Task: estimate the r2SCAN result for Fe on Al's site in wurtzite AlN (P63mc) (charge +1, 4 unpaired electrons).
Answer: displacement of Fe from the lattice site 0.03 Å

Q: What does r2SCAN give for Fe on Al's site in zinc-blende AlAs (F-43m) (neutral, 5 unpaired electrons)?
A: The displacement of Fe from the lattice site is 0.00 Å.